Q: What does r2SCAN meta-GGA give for a neutral Au vacancy in Fr4AuCl3 [Cmmm] (32-atom cell)?
A: The average outward relaxation of the first-neighbor shell around the defect is -0.004 Å and the displacement d_max of the most displaced host atom is 0.007 Å.

Task: estimate the DFT (PBEsol) result for Se_{P} (next to 6 Rh and 3 Ti) in TiRhP [P31m] (site fraction 1/9).
Answer: substitutional energy 1.5 eV